According to DFT (PBEsol), Cs2AgAuBr2Cl4 (Fmmm) has a hole mass (harmonic mean over directions) of 0.250 m_e and an energy of mixing from Cs2AgAuCl6 and Cs2AgAuBr6 in the I4/mmm structure of 0.707 meV/atom. According to r2SCAN meta-GGA, chlorine incorporated on the selenium sublattice in a sheet of PtSSe (on 1 of 12 sublattice sites) has a lattice constant a of 3.617 Å, a height between the outermost atoms of 2.668 Å, a mean distance from the doped site to its 3 nearest neighbours of 2.562 Å and a change in area per atom of -0.161 %. According to r2SCAN meta-GGA, a neutral zirconium monovacancy (site 1 of 3) in Zr5Ge3 (Fmmm) (simulation box of 32 atoms) has a density of states within about 0.4 eV of the Fermi level of 0.806 states/eV per atom. At the r2SCAN meta-GGA level, Ruddlesden-Popper SrGd2Al2O7 shows a largest spin moment on one atom of 6.920 μB.